{"formula": "Mn5O8", "sg": "C2/m, monoclinic", "case": "gap: HSE06, wavelength: 193, thickness: 500", "xc": "r2SCAN+U with independent particles and HSE06's gap", "spread of the absorption onset energy E_onset between polarisations [eV]": 0.32, "linear absorption coefficient at a wavelength of 193 nm [per μm]": 104.33, "theoretical maximum solar cell efficiency for a film 500 nm thick [%]": 12.4, "independent-particle electronic dielectric constant": 6.08}
{"formula": "NdSb3Te6", "sg": "R-3m, rhombohedral", "xc": "r2SCAN with independent particles and HSE06's gap", "spread of the absorption onset energy E_onset between polarisations [eV]": 0.02, "independent-particle electronic dielectric constant": 24.86, "theoretical maximum solar cell efficiency for a film 500 nm thick [%]": 21.7, "linear absorption coefficient at a wavelength of 589 nm [per μm]": 90.11}
{"formula": "Bi4O11Ta2", "sg": "P-1, triclinic", "case": "gap: HSE06, wavelength: 589, thickness: 500", "xc": "r2SCAN with independent particles and HSE06's gap", "spread of the absorption onset energy E_onset between polarisations [eV]": 0.11, "linear absorption coefficient at a wavelength of 589 nm [per μm]": 0.00, "theoretical maximum solar cell efficiency for a film 500 nm thick [%]": 0.0, "independent-particle electronic dielectric constant": 5.35, "Abbe number (ν_d)": 21.2}
{"formula": "AlO6Ta2", "sg": "Cmmm, orthorhombic", "case": "gap: HSE06, wavelength: 589, thickness: 500", "xc": "r2SCAN with independent particles and HSE06's gap", "spread of the absorption onset energy E_onset between polarisations [eV]": 0.04, "linear absorption coefficient at a wavelength of 589 nm [per μm]": 3.20, "theoretical maximum solar cell efficiency for a film 500 nm thick [%]": 29.1, "independent-particle electronic dielectric constant": 5.92}
{"formula": "Cu3O14V4Zn", "sg": "P1, triclinic", "xc": "r2SCAN+U with independent particles and r2SCAN+U's gap", "spread of the absorption onset energy E_onset between polarisations [eV]": 0.09, "independent-particle electronic dielectric constant": 4.99, "linear absorption coefficient at a wavelength of 589 nm [per μm]": 0.00, "theoretical maximum solar cell efficiency for a film 30 nm thick [%]": 4.74}
{"formula": "AgCuAl2Te4", "sg": "I-4", "xc": "r2SCAN with independent particles and HSE06's gap", "spread of the absorption onset energy E_onset between polarisations [eV]": 0.12, "independent-particle electronic dielectric constant": 7.55, "theoretical maximum solar cell efficiency for a film 500 nm thick [%]": 17.2, "linear absorption coefficient at a wavelength of 589 nm [per μm]": 0.13}
{"formula": "spinel zinc indate", "case": "gap: HSE06, wavelength: 589, thickness: 500", "xc": "r2SCAN with independent particles and HSE06's gap", "spread of the absorption onset energy E_onset between polarisations [eV]": 0.00, "linear absorption coefficient at a wavelength of 589 nm [per μm]": 0.00, "theoretical maximum solar cell efficiency for a film 500 nm thick [%]": 1.3, "independent-particle electronic dielectric constant": 3.81, "Abbe number (ν_d)": 24.4}
{"formula": "AsTeSe2", "sg": "P1", "case": "gap: HSE06, wavelength: 589, thickness: 500", "xc": "r2SCAN with independent particles and HSE06's gap", "spread of the absorption onset energy E_onset between polarisations [eV]": 0.07, "linear absorption coefficient at a wavelength of 589 nm [per μm]": 4.82, "theoretical maximum solar cell efficiency for a film 500 nm thick [%]": 19.4, "independent-particle electronic dielectric constant": 7.27}
{"formula": "LuMoO4", "sg": "P-1, triclinic", "xc": "r2SCAN with independent particles and HSE06's gap", "spread of the absorption onset energy E_onset between polarisations [eV]": 1.34, "independent-particle electronic dielectric constant": 5.70, "theoretical maximum solar cell efficiency for a film 500 nm thick [%]": 18.2, "linear absorption coefficient at a wavelength of 589 nm [per μm]": 3.31}
{"formula": "Ca2Hf7O16", "sg": "R-3, rhombohedral", "case": "gap: HSE06, wavelength: 589, thickness: 500", "xc": "r2SCAN with independent particles and HSE06's gap", "spread of the absorption onset energy E_onset between polarisations [eV]": 0.02, "linear absorption coefficient at a wavelength of 589 nm [per μm]": 0.00, "theoretical maximum solar cell efficiency for a film 500 nm thick [%]": 0.0, "independent-particle electronic dielectric constant": 4.02, "Abbe number (ν_d)": 47.9}
{"formula": "AlBCu2Se4", "sg": "I-4, tetragonal", "case": "gap: HSE06, wavelength: 800, thickness: 500", "xc": "r2SCAN with independent particles and HSE06's gap", "spread of the absorption onset energy E_onset between polarisations [eV]": 0.15, "linear absorption coefficient at a wavelength of 800 nm [per μm]": 0.00, "theoretical maximum solar cell efficiency for a film 500 nm thick [%]": 7.0, "independent-particle electronic dielectric constant": 7.05}
{"formula": "Nb3O6Zr", "sg": "R-3, rhombohedral", "case": "gap: HSE06, wavelength: 589, thickness: 500", "xc": "r2SCAN with independent particles and HSE06's gap", "spread of the absorption onset energy E_onset between polarisations [eV]": 0.04, "linear absorption coefficient at a wavelength of 589 nm [per μm]": 0.00, "theoretical maximum solar cell efficiency for a film 500 nm thick [%]": 16.1, "independent-particle electronic dielectric constant": 7.15}
{"formula": "Ga4GeSb2Se", "sg": "I-4, tetragonal", "xc": "r2SCAN with independent particles and G0W0's gap", "spread of the absorption onset energy E_onset between polarisations [eV]": 0.16, "independent-particle electronic dielectric constant": 13.04, "theoretical maximum solar cell efficiency for a film 30 nm thick [%]": 9.0, "linear absorption coefficient at a wavelength of 589 nm [per μm]": 24.27}
{"formula": "Rb2Ti4O9 (rubidium tetratitanate)", "sg": "C2/m, monoclinic", "case": "gap: own, wavelength: 589, thickness: 500", "xc": "r2SCAN with independent particles and r2SCANh's gap", "spread of the absorption onset energy E_onset between polarisations [eV]": 0.22, "linear absorption coefficient at a wavelength of 589 nm [per μm]": 0.00, "theoretical maximum solar cell efficiency for a film 500 nm thick [%]": 0.0, "independent-particle electronic dielectric constant": 4.11, "Abbe number (ν_d)": 24.5}
{"formula": "alpha-PbO2-type titanium dioxide", "case": "gap: HSE06, wavelength: 589, thickness: 500", "xc": "r2SCAN with independent particles and HSE06's gap", "spread of the absorption onset energy E_onset between polarisations [eV]": 0.13, "linear absorption coefficient at a wavelength of 589 nm [per μm]": 0.00, "theoretical maximum solar cell efficiency for a film 500 nm thick [%]": 0.0, "independent-particle electronic dielectric constant": 5.80, "Abbe number (ν_d)": 19.5, "experiment": "TiO2 (rutile, P42/mnm): electronic permittivity 7.37 (weighted mean over directions)"}
{"formula": "ordered CuAlTe1.5Se0.5", "sg": "C2, monoclinic", "xc": "r2SCAN+rVV10 with independent particles and HSE06's gap", "spread of the absorption onset energy E_onset between polarisations [eV]": 0.13, "independent-particle electronic dielectric constant": 7.68, "theoretical maximum solar cell efficiency for a film 500 nm thick [%]": 17.0, "linear absorption coefficient at a wavelength of 589 nm [per μm]": 0.35}